| Formula | Case | Theory | Remark | Result |
|---|---|---|---|---|
| (0001) surface of β-Si3N4 with NH2 and NH coverages of 6.0 and 6.0 nm⁻² | surface N atom (bonded to 2 H and 2 Si; donating 2 H bonds to N; 1.4 Å below the adsorbate-free surface's top heavy atom) beside the adsorbed product of the step N-MoF5* + NH3 → N-MoF4(NH2)* + HF (earlier: MoF6 binds at N-H and loses F as HF), adsorbed at an areal density of 0.67/nm² | HSE06 ΔSCF on r2SCAN+rVV10 geometries | its lab check passed, but had no case like this; the product may have lower forms | EB(N 1s) (adsorbate-free surface E_vac = 0, calibrated to one experimental line) 403.24 eV; ΔBE(N 1s) vs. the substrate peak 2.81 eV |
| SiO2 (amorphous, dried, strained and exposed Si, free OH: 1.4/nm²) | N atom (bonded to 2 C and Hf; accepting an H bond from O) of intact adsorbed Hf(NEtMe)4, adsorbed at an areal density of 0.69/nm² | r2SCAN ΔSCF on r2SCAN+rVV10 geometries | its lab check passed, but had no case like this; one small patch, and a learned potential made the glass; the surface is metastable, as it has a lower form; at best metastable, as a reacted form is lower | EB(N 1s) (adsorbate-free surface E_vac = 0, calibrated to one experimental line) 403.48 eV |